First-principles data

amorphous InGaZnO4 of low density (5.24 g/cm³), In atom (bonded to 6 O; 3.74 Å from the defect) at interstitial H (charge -1; as H on metal; nearest metals Ga at 1.6 Å, Zn at 1.8 Å, Ga at 3.0 Å, Zn at 3.2 Å and Ga at 3.3 Å) by LAK on r2SCAN geometries (remark: such values missed their lab check, which had only other elements; a learned potential made the glass; usually not the lowest form at this charge) → quadrupole coupling constant C_Q of ¹¹⁵In 123 MHz